Compound & System & Method & Remark & Enthalpy of reaction at 298 K [eV] \\
\hline
reaction Mo(PhMe)2(g) + 3 (CH3)3CNH2(g) → Mo(s) + 3 CH3C(CH2)CH3(g) + 3 CH3CN(g) + 4 C2H4(g) & - & CCSD(T) with measured sublimation enthalpies & - & 5.18 \\
the reaction Rh(C2H4)2(acac)(g) + 23/2 O3(g) → Rh(s) + 2 C2H4(g) + 5 CO2(g) + 23/2 O2(g) + 7/2 H2O(g) & acac: acetylacetonate & ωB97M(2) with measured sublimation enthalpies & the same calculation in ωB97M-V missed its lab check & -46.10 \\
reaction Ru(dmpd)2(g) + 39/2 O2(g) → Ru(s) + 14 CO2(g) + 11 H2O(g) & dmpd: 2,4-dimethylpentadienyl & CCSD(T) with measured sublimation enthalpies & - & -86.76 \\